First-principles data

ScZrBi(100) in P4/nmm, No. 129, film thickness 10.6 Å | SCAN+rVV10 | computed band gap: 0.00 eV
B-tantalum(V) oxide, In on the Ta site, 1-in-8 replacement | PBE0 (remark: doubtful) | computed widest gap near the Fermi level: 2.718 eV; vs experimental value: undoped Ta2O5 (phase not stated): band gap = 4.2 eV (300 K)
TaTi₂Sn₂Se₁₀ in P3m1, No. 156, As on the Se site (site 9 of 10), 1-in-30 replacement | r²SCAN+D3(BJ) | substitution energy: 1.57 eV
Ba₂InGa₃Ge₄ in P4̄m2, No. 115, neutral In-on-Ge antisite (site 3 of 3), relative to the pure elements, supercell of 30 atoms | PBEsol | defect formation energy: -0.04 eV
Pb₃SnSe₂Te₂ in P4mm, No. 99, Li on the Sn site, 1-in-4 replacement | r²SCAN+SOC (remark: doubtful: it includes the strain energy of another functional's geometry) | substitution energy: -1.07 eV
Ga₄Te₃S in P3̄m1, No. 164 | rVV10 | computed gap between filled and empty levels: 0.000 eV
YAl(110) in Pm3̄m, No. 221, film thickness 5.0 Å | r2SCAN | mean distance to the nearest neighbour: 3.110 Å | distance between the film's outermost nuclei: 3.122 Å | shortest distance between two atoms: 3.110 Å
Au₂AgAl(110) in P4/mmm, No. 123, film thickness 4.4 Å | PET-OMat-S (machine-learned potential) | surface energy: 0.79 J/m2
NbMo2Pt in P42/mmc, Ta substituting for Mo, 1 in 16 | r2SCAN | density of states within about 0.4 eV of the Fermi level: 1.024 states/eV per atom
NbRuP in Pnma, (010) surface, 5.6 Å film | TM | density of states within about 0.2 eV of the Fermi level: 0.646 states/eV per atom
ZnMoF₆ in R3̄, No. 148 | r²SCAN+rVV10 | energy of formation: -2.67 eV/atom
Co2PtSi2 in P4/mbm, (100) surface, 6.6 Å film | r2SCAN | net moment: 0.40 μB/atom